rhombohedral MgTeCl$_6$ [R3, no. 146], gap: G0W0, wavelength: 230, thickness: 500 / r2SCAN with spin-orbit coupling, by independent particles and with the shift to G0W0's gap, at long wavelengths / long-wave refractive index by independent particles with spin-orbit coupling: 1.99 / long-wave birefringence by independent particles with spin-orbit coupling: 0.044